BaScZn4 (P6/mmm) by r2SCAN meta-GGA => absorption cross section per unit volume of a small sphere in water from 400 to 700 nm 21 μm²/μm³, absorption cross section per unit volume of a small sphere in water from 700 to 1350 nm 5.7 μm²/μm³
Pd5RhTe12 (C2/m) by r2SCAN+rVV10 => average atomic basin volume of palladium from Bader analysis 17.9 Å3, average atomic basin volume of rhodium from Bader analysis 17.8 Å3, average atomic basin volume of tellurium from Bader analysis 29.3 Å3
rhombohedral ZrMn₃ (R3̄m) by r2SCAN meta-GGA => average Bader charge of Zr 1.28 e, average Bader charge of Mn -0.43 e
PdIBr (P21/c) by r2SCAN+rVV10 shifted to the HSE06 gap => refractive index nb at 589 nm 4.28, RI at 589 nm (46° from the c axis) 4.12, principal refractive index at 589 nm (32° from a) 3.51
orthorhombic Ni₄GaP (Pmc2₁) by r2SCAN meta-GGA => DOS at EF 0.29 per eV per atom
orthorhombic Cu₂MgSnTe₄ (Pmn2₁) by r2SCAN+rVV10 => electron density-of-states effective mass 0.68 m₀, NC (300 K) 1.4e+19 cm^-3, CB1–CB2 separation 0.12 eV, effective hole mass 0.77 m₀, hole density-of-states effective mass 0.97 m₀, VB effective density of states at 300 K 2.4e+19 cm^-3
orthorhombic Sc₂NiIrGa₄ (Amm2) by r2SCAN meta-GGA => formation enthalpy -0.74 eV/atom
monoclinic RhPd₈Au₂ (C2/m) by r2SCAN meta-GGA => local magnetic moment on Rh 1.32 μ_B, local magnetic moment on Au 0.09 μ_B
orthorhombic Sr₂GaSbS₅ (Cmc2₁) by r2SCAN meta-GGA => energy separation ΔE to the next valence band 0.09 eV
triclinic CuH₂C₁₀O₄F₁₂ (P1̄) by r2SCAN+rVV10 => closest H–C contact distance 1.08 angstrom, closest C–O contact distance 1.26 angstrom, closest C–F contact distance 1.33 angstrom, closest Cu–O contact distance 1.91 angstrom
orthorhombic Au₈Sn (Immm) by r2SCAN meta-GGA (remark: metallic, and in good metals electrons carry most of the heat) => K/G 12.2, longitudinal sound velocity vL 2.97 km/s, vt 0.81 km/s, average acoustic velocity 0.92 km/s, Debye temperature (ΘD) 104 K, lower limit of lattice thermal conductivity 0.37 W/m-K
rhombohedral Eu₆TeO₁₂ (R3̄) by r2SCAN meta-GGA => K/G 2.12, longitudinal sound velocity vL 5.51 km/s, vt 2.96 km/s, average acoustic velocity 3.31 km/s, Debye temperature (ΘD) 405 K, lower limit of lattice thermal conductivity 1.1 W/m-K
tetragonal ZnInAlTe₄ (I4̄) by r2SCAN+rVV10 shifted to the HSE06 gap => calculated absorption threshold measured from the band-gap energy 0.13 eV, absorption threshold for vertical transitions at α = 10 μm⁻¹ 2.67 eV, α_direct at λ = 589 nm 1.6 per μm, η_max of an ideal 0.5 μm thick solar cell (direct transitions only) 20.4 %
monoclinic Li₃Er₂BiS₆ (C2/m) by r2SCAN shifted to the HSE06 gap => refractive index n (λ → ∞) 2.52, high-frequency dielectric constant 6.33, refractive index at a wavelength of 589 nm 2.67, long-wavelength birefringence 0.114, 589 nm birefringence 0.137, νd 13
trigonal BaIrSbO₆ (P312) by r2SCAN meta-GGA => magnetic moment 0.00 μB per atom
monoclinic Sr₃CaIr₂O₉ (P2₁/c) by r2SCAN meta-GGA => electronic density of states N(EF) with SO coupling 0.21 per eV per atom